Compound; Space group; System; Functional; Remark; Result
CSiO4; Cmmm; -; PBE; doubtful; hole mass (harmonic mean over directions) 2.442 m_e
monoclinic NbZrSc4Ba2O12; Pm, No. 6; -; PBEsol; doubtful; density of states within about 0.4 eV of the Fermi level 0.141 states/eV per atom
cubic GaAl3As4; P-43m, No. 215; -; GFN1-xTB (tight binding); -; volume 22.2 Å³ per atom
tetragonal NiMnV2; P4/mmm, No. 123; -; SevenNet-l3i5 (machine-learned potential); without LO-TO splitting; highest zone-center phonon 263 cm⁻¹
rhombohedral In5P4Sb; R3m, No. 160; -; GFN1-xTB (tight binding); -; volume 27.9 Å³ per atom
monoclinic BiInAu10; C2, No. 5; biaxially strained by -1.5% in the (100) plane; PBEsol; -; "longest distance from In to its first shell of neighbours 2.997 Å; strain normal to the (100) plane 1.903 %"
Sc2InN3; P-3m1; -; PBE; without LO-TO splitting; highest zone-center phonon 602 cm⁻¹
tetragonal RuNb; P4/mmm, No. 123; under uniaxial strain of -1% in the [110] direction; SevenNet-0 (machine-learned potential); without LO-TO splitting; highest zone-center phonon 57 cm⁻¹